Computed values

the study of adsorption in the RPA (on RPBE's orbitals and structures) predicts that the (001) surface of DyPd5Ge [P4/mmm] has a RPA energy of H at the top site relative to its most stable non-top site of 0.28 eV.
HSE06 gives La3YTi4O14 [R-3m] a magnetic moment per atom of 0.00 Bohr magnetons per atom.